Simulation summary

Calculations on KInTe2 (I4/mcm) with r2SCAN+rVV10 (remark: without LO-TO splitting) yield a top zone-centre optical mode of 190 1/cm.